Calculated properties

DFT-r2SCAN predicts that Ta4Rh3 in P6/mmm has an unscreened plasma frequency of 4.20 eV, a Fermi velocity vF (rms) of 4.10 ×10⁵ m/s, a product of resistivity and mean free path of 13.2 ×10⁻¹⁶ Ω m², a min. plasma freq. of 3.84 eV, an ωp,max of 4.84 eV and a resistivity scaling figure of merit ρλ for the best axis of 10.4 ×10⁻¹⁶ Ω m².

DFT-r2SCAN gives AuPtPdHf in I-4m2 an unscreened plasma frequency of 4.76 eV, a Fermi velocity vF (rms) of 7.19 ×10⁵ m/s, a product of resistivity and mean free path of 16.1 ×10⁻¹⁶ Ω m², a min. plasma freq. of 4.36 eV, an ωp,max of 5.49 eV and a resistivity scaling figure of merit ρλ for the best axis of 12.2 ×10⁻¹⁶ Ω m².

r2SCAN+rVV10 shifted to the HSE06 gap predicts that PdS2O5 in Cmcm has a refractive index na at 589 nm of 1.94, a refractive index along the b axis at 589 nm of 2.08 and a RI at 589 nm (along c) of 2.05.

DFT-r2SCAN gives Sn2CaGe in P4/mmm a zz component of the Ca electric-field-gradient tensor in its principal axis system of 0.23 ×10²¹ V/m², a quadrupole asymmetry parameter for calcium of 0.00, an absolute value of eQV_zz/h at the calcium nucleus of 0.225 MHz, a highest Ca NQR frequency of 0.048 MHz, a zz component of the Sn electric-field-gradient tensor in its principal axis system of 12.9 ×10²¹ V/m² and a quadrupole asymmetry parameter for tin of 0.26.

r2SCAN+rVV10 shifted to the HSE06 gap predicts that Sn2Sb2Se5 in P-3m1 has a calculated absorption threshold measured from the band-gap energy of 0.22 eV, a photon energy hν at the 10 per micron onset of direct absorption of 0.97 eV, a direct optical absorption coefficient α at λ = 589 nm of 71 per μm and an ideal PCE at 0.5 μm absorber thickness (direct transitions only) of 8.2 %.

DFT-r2SCAN predicts that FeZn4 in I4/m has an average partial charge on iron by Bader partitioning of 0.05 e and an average partial charge on zinc by Bader partitioning of -0.01 e.

DFT-r2SCAN gives WV3S6 in P6_322 a magnitude of the W spin magnetic moment with spin-orbit coupling of 0.43 μB.

DFT-r2SCAN predicts that Sc5In2Te2 in Cmce has a Sc 3d PDOS at EF (states/eV/Sc atom) of 0.67, an In 5s PDOS at EF (states/eV/In atom) of 0.005, an In 5p PDOS at EF (states/eV/In atom) of 0.074, a Te 5s PDOS at EF (states/eV/Te atom) of 0.005 and a Te 5p PDOS at EF (states/eV/Te atom) of 0.029.

DFT-r2SCAN predicts that Ba3Sr3Pd4 in Amm2 has a real part ε1 of the complex permittivity for 633 nm light of 1.8 and an ε″(633 nm) of 14.

DFT-r2SCAN predicts that Ga11RhLa in C2/m has an average partial charge on lanthanum by Bader partitioning of 1.47 e, an average partial charge on rhodium by Bader partitioning of -0.87 e and an average partial charge on gallium by Bader partitioning of -0.05 e.

DFT-r2SCAN gives PdMnHf4 in P4/mmm a total DOS at the Fermi energy calculated with SOC of 0.91 per eV per atom.

r2SCAN+U predicts that PuFr2Cl6 in P-3m1 has a magnitude of the Pu spin magnetic moment with spin-orbit coupling of 3.67 μB and a net spin moment with SOC of 3.84 μB per formula unit.

r2SCAN+rVV10 gives La5TeS4 in Immm an interband contribution to ε2 at 0.5 eV of 26, an interband contribution to ε2 at 0.75 eV of 8.7, an interband contribution to ε2 at 1 eV of 4.4, an interband contribution to ε2 at 1.25 eV of 2.8, an interband contribution to ε2 at 1.5 eV of 2.3 and an interband contribution to ε2 at 2 eV of 1.8.

r2SCAN+rVV10 gives PtAsSe4 in C2/m a selenium 4p band centre (filled states only, Fermi level at zero) of -3.44 eV.

DFT-r2SCAN predicts that In4RhLa in Cmcm has a shear modulus of elasticity of 33.7 GPa, a modulus of elasticity of 88.0 GPa, a Poisson ratio of 0.31, a density of 8.17 g/cm3, a bulk modulus of 75.5 GPa and a universal anisotropy factor AU of 0.58.

r2SCAN+rVV10 predicts that Na5P3O10·6H2O in P-1 has an E_f of -1.76 eV/atom. Measurements on it find a formation enthalpy of -6194.8 kJ/mol for Na5P3O10(H2O)6 (298.15 K).

r2SCAN+rVV10 predicts that C26H28O4 in P-1 has an E_f of -0.11 eV/atom.

r2SCAN+rVV10 gives HoNaSe2 in R-3m a conduction-band effective mass parallel to the ab plane of 0.43 m_0 and an electron m* (∥ c) of 0.66 m_0.

DFT-r2SCAN predicts that Al9Pt2La in I4_1/amd has a total DOS at the Fermi energy calculated with SOC of 0.27 per eV per atom and a cohesive energy including spin-orbit coupling of 4.48 eV/atom.

DFT-r2SCAN predicts that InHgBa4 in P4/mmm has a bandgap calculated with spin–orbit coupling (SOC) of 0.00 eV.

r2SCAN shifted to the HSE06 gap gives TaGaMg2N4 in Pmn2_1 a photon energy hν at the 1 per micron onset of direct absorption of 4.76 eV, a calculated absorption threshold measured from the band-gap energy of 0.42 eV, a photon energy hν at the 10 per micron onset of direct absorption of 5.32 eV, a direct optical absorption coefficient α at λ = 589 nm of 0.00 per μm and an ideal PCE at 0.5 μm absorber thickness (direct transitions only) of 0.0 %.

DFT-r2SCAN predicts that NbPdB in Cmcm has a Fermi-level density of states of 0.45 per eV per atom.

DFT-HSE06 predicts that Ag4ICl8 in C2/m has a maximum magnitude of the atomic-sphere moment μ(Ag) of 0.21 μB and a maximum magnitude of the atomic-sphere moment μ(Cl) of 0.14 μB.

r2SCAN+rVV10 gives TlMgRb2Sb2 in Ibam an absolute value of eQV_zz/h at the magnesium nucleus of 1.49 MHz, a highest Mg NQR frequency of 0.447 MHz, a zz component of the Tl electric-field-gradient tensor in its principal axis system of -4.31 ×10²¹ V/m², a quadrupole asymmetry parameter for thallium of 0.50, a zz component of the Sb electric-field-gradient tensor in its principal axis system of 22.2 ×10²¹ V/m² and a quadrupole asymmetry parameter for antimony of 0.48.

r2SCAN+rVV10 gives Rb3LiU2Se6 in C2/m a total magnetic moment per atom of 0.33 μ_B/atom.

r2SCAN+rVV10 gives C10H9ClN4OS in P-1 a zz component of the O electric-field-gradient tensor in its principal axis system of -14.7 ×10²¹ V/m², a quadrupole asymmetry parameter for oxygen of 0.37, an absolute value of eQV_zz/h at the oxygen nucleus of 9.11 MHz, a highest O NQR frequency of 2.67 MHz, a zz component of the S electric-field-gradient tensor in its principal axis system of 20.7 ×10²¹ V/m² and a quadrupole asymmetry parameter for sulfur of 0.79.

r2SCAN+U gives AmCrTeO6 in P-31c a ΔE_hull of 0.0 meV/atom, a density of 7.38 g/cm3 and a formation energy per atom including spin-orbit coupling of -2.224 eV/atom.

r2SCAN+rVV10 predicts that C18H38FeN14Ni in P-1 has a mh* (20° from b) of 6.2 m_0 and an effective mass of holes at an angle of 11° to [110] of 21 m_0.

DFT-r2SCAN gives Zn5Pt in Cmmm an average partial charge on platinum by Bader partitioning of -1.05 e and an average partial charge on zinc by Bader partitioning of 0.21 e.

r2SCAN+rVV10 predicts that MgIBr in P2_1/m has a conduction-band effective mass normal to the (001) plane of 0.28 m_0, an electron m* (∥ b) of 0.28 m_0 and an electron mass parallel to the a-axis of 0.38 m_0.

DFT-r2SCAN gives Sc2WB6 in P6/mmm a ħω_p (intraband, unscreened) of 3.76 eV, a minimum principal-axis bare plasma energy ħω_p,min of 3.58 eV, a first (lowest) plasmon energy of 22.10 eV, an absorptance averaged over the solar spectrum in the opaque limit of 45 %, a visible transmittance T_vis at a film thickness of 10 nm of 25 % and a hyperbolic bandwidth of 0.00 eV.

r2SCAN+U shifted to the HSE06 gap predicts that UAg2Cs3Br9 in P-3m1 has a zero-frequency electronic refractive index of 1.90, an electronic dielectric constant of 3.62, a n(589 nm) of 1.37, a static electronic birefringence of 0.021, a birefringence at 589 nm of 0.137 and a photon energy hν at the 1 per micron onset of direct absorption of 1.89 eV.